Simulation summary

Calculations on the (120) surface of La16SnSi11 (space group P-4) with r2SCAN meta-GGA yield a specific surface energy of 1.0 J/m2.

With r²SCAN, against HSE06's band edges, we obtain for Mg substituting for Bi (Mg_Bi) in ferroelectric strontium bismuth tantalum oxide a donor ionization energy of 2.74 eV, an acceptor transition level relative to the valence band maximum of 1.01 eV and a deepest defect level measured from the nearest band edge of 1.01 eV.

Calculations on InGaAl2O6 (space group Cm) with r2SCAN meta-GGA yield a net spin moment of 0.0 Bohr magnetons per atom.

Calculations on TbBiTe3 (space group R3m) with r²SCAN+D4 yield a crystallographic density Dx of 7.13 g cm⁻³ and a ΔE vs. competing phases of 26 meV atom⁻¹.

With r2SCAN meta-GGA, we obtain for a (001) slab of LaRu2Al2B (space group P4/mmm) a specific surface energy of 1.4 J/m2.

With r2SCAN meta-GGA, we obtain for a (103) slab of ScTi2N2 (space group Immm) a non-dissociative H2 adsorption energy with the r2SCAN functional of -0.14 eV.

With r2SCAN meta-GGA, we obtain for Li4CoH5 (space group I4/m) a max. atomic moment of 1.44 Bohr magnetons, a μ0M of 0.00 T and an energy of the lowest non-ferromagnetic order relative to the ferromagnetic state of -154 meV per magnetic atom.

With r2SCAN meta-GGA, we obtain for Zn2Sn2As3P (space group C2) a formation energy per atom of -0.3 eV atom⁻¹.